First-principles data

CS2 (space group Pna21), P = 1.5 GPa
functional: r2SCAN+D4
theoretical E_g^dir: 3.135 eV